Calculated properties

formula; space group; method; result
cubic Sr2AgBi; Fm-3m; PBEsol; "shear modulus (Hill average) 22.57 GPa; Young's modulus (Hill average) 55.90 GPa; elastic constant C11 69.27 GPa; elastic constant C12 18.80 GPa; elastic constant C44 20.95 GPa; Poisson's ratio (Hill average) 0.238"
cubic BaSrPt; F-43m; PBEsol; "shear modulus (Hill average) 8.57 GPa; Young's modulus (Hill average) 23.61 GPa; elastic constant C11 71.71 GPa; elastic constant C12 12.54 GPa; elastic constant C44 2.43 GPa; Poisson's ratio (Hill average) 0.378"
orthorhombic Ir4AgRh2; Amm2; PET-OMat-S (machine-learned potential); "shear modulus (Hill average) 120.3 GPa; Young's modulus (Hill average) 310.2 GPa; highest zone-centre vibration of the computed cell 210.7 cm⁻¹; energy of mixing from Ir4Rh3 and Ir4Ag3 in the I4/mmm structure 109.5 meV/atom; Poisson's ratio (Hill average) 0.289; longitudinal speed of sound in a polycrystal 4.835 km/s"
Nb2W2Mo; Fmm2; PET-OMAD-S (machine-learned potential); "shear modulus (Hill average) 74.23 GPa; Young's modulus (Hill average) 200.0 GPa; Poisson's ratio (Hill average) 0.347; longitudinal speed of sound in a polycrystal 4.898 km/s; transverse speed of sound in a polycrystal 2.369 km/s; elastic Debye temperature 312.6 K"
orthorhombic Mn2AlGaGe2; Imma; PET-OMat-S (machine-learned potential); "shear modulus (Hill average) 54.68 GPa; Young's modulus (Hill average) 141.4 GPa; highest zone-centre vibration of the computed cell 331.5 cm⁻¹; energy of mixing from MnGaGe and MnAlGe in the P4/nmm structure 1.775 meV/atom; Poisson's ratio (Hill average) 0.293; longitudinal speed of sound in a polycrystal 5.361 km/s"
rhombohedral LaPdGaAl; R3m; PET-OMAD-S (machine-learned potential); "shear modulus (Hill average) 29.53 GPa; Young's modulus (Hill average) 79.07 GPa; elastic constant C11 145.7 GPa; elastic constant C12 75.19 GPa; elastic constant C13 51.41 GPa; elastic constant C33 105.8 GPa"
monoclinic TiSn3S3Se5; Pm; PET-OMat-S+D3(BJ) (machine-learned potential); "shear modulus (Hill average) 17.29 GPa; Young's modulus (Hill average) 44.34 GPa; Poisson's ratio (Hill average) 0.282"
monoclinic Sc3ZrO; Cm; MACE-MPA-0 (machine-learned potential); "shear modulus (Hill average) 45.85 GPa; Young's modulus (Hill average) 117.4 GPa; Poisson's ratio (Hill average) 0.280; longitudinal speed of sound in a polycrystal 5.996 km/s; transverse speed of sound in a polycrystal 3.312 km/s; elastic Debye temperature 410.1 K"